[r²SCAN] O vacancy with one extra H atom near the interface between (001)-oriented bixbyite In₂O₃ and an amorphous Al₂O₃ overlayer, located in bixbyite-type In₂O₃ at a distance of 0.0 Å from interface 1 (remark: one site in one model; shallow levels aren't counted; the passivant doesn't stay bonded at the defect; a nearby site is lower; a lower state of another sort isn't counted): stable charge with the Fermi level at the VBM of bixbyite In2O3 = 3 e, stable charge with the Fermi level at the CBM of bixbyite In2O3 = 1 e